DFT results

Q: What does r²SCAN give for ordered NaLiZnSe0.5S1.5 in Cm?
A: The energy of formation is -1.23 eV per atom.

Q: What does PBEsol+D3(BJ) give for magnesium indium sulfide (MgIn2S4) in P-42m?
A: The energy of formation is -0.93 eV per atom.